Compound	Space group	System	Method	Remark	Result
O vacancy near the interface in HfO₂/SiO₂/Si(001)	-	2.3 Å into amorphous SiO₂ from interface 3 (second SiO₂/HfO₂ interface), site bonded to 2 Si	HSE06	one site in one model; a metastable level; includes a wider rearrangement of the stack; not converged with the cell's size; this method missed its lab check; includes rebonding	configuration coordinate displacement ΔQ for the +2/+1 transition 17.0 amu^½ Å
Si2N2O	Cmc21	Bi on Si's site, net spin 0 μB at charge +1 and 1 μB at charge 0	r2SCAN	-	configuration coordinate displacement ΔQ for the +1/0 transition 3.63 amu^½ Å; max. atomic displacement, +1/0 0.35 Å
interstitially incorporated H close to where the SiO₂ film meets the 4H-SiC(112̄0) substrate	-	2.2 Å inside a-SiO₂ from interface 1, O coordination number 1 (q = +1) and 1 (q = -1)	HSE06	one site in one model; includes a wider rearrangement of the stack; the defect moves or rebonds away from this site; the H stays a proton, with its electrons on the stack's own atoms; its depth differs with its charge; this method missed its lab check; includes rebonding	configuration coordinate displacement ΔQ for the +1/-1 transition 10.7 amu^½ Å
α-quartz SiO₂	P3₂21, trigonal	S replacing O complexed with Zr replacing Si (SO–ZrSi), total magnetic moment 1 μB for q = +1 and 0 μB for q = 0	r2SCAN	it has rearranged away from the named sites	configuration coordinate displacement ΔQ for the +1/0 transition 8.40 amu^½ Å; max. atomic displacement, +1/0 0.72 Å
wurtzite AlN	P6₃mc, hexagonal	S replacing N complexed with the Al vacancy (SN–VAl), total magnetic moment 3 μB for q = +1 and 2 μB for q = 0	HSE06	the spin is unsure	configuration coordinate displacement ΔQ for the +1/0 transition 1.16 amu^½ Å; max. atomic displacement, +1/0 0.10 Å
4H-SiC	P63mc	As on Si's site next to vanadium (V, which isn't a vacancy) on Si's site, on the hexagonal site of Si and the quasi-cubic site of Si, net spin 0 μB at charge +2 and 1 μB at charge +1	r2SCAN	the pair isn't bound at some charges	configuration coordinate displacement ΔQ for the +2/+1 transition 0.62 amu^½ Å; max. atomic displacement, +2/+1 0.06 Å
zinc-blende CdTe	F-43m	vacancy of Te, net spin 1 μB at charge +1 and 0 μB at charge 0	HSE06	one charge is never the lowest (negative U)	configuration coordinate displacement ΔQ for the +1/0 transition 18.52 amu^½ Å; max. atomic displacement, +1/0 1.42 Å
monoclinic HfO₂	-	Mg replacing Hf complexed with the O vacancy (MgHf–VO), 3-fold Hf-coordinated O site, mean distance 2.08 Å, total magnetic moment 0 μB for q = +2 and 1 μB for q = +1	r2SCAN	one charge is never the lowest (negative U)	configuration coordinate displacement ΔQ for the +2/+1 transition 4.84 amu^½ Å; max. atomic displacement, +2/+1 0.70 Å